Calculated properties

Within DFT (r2SCAN), hexagonal B2 Pu1 Ru3 in P6/mmm, #191 is found to have a m(Pu) of 4.77 μB and a m(Ru) of -0.33 μB.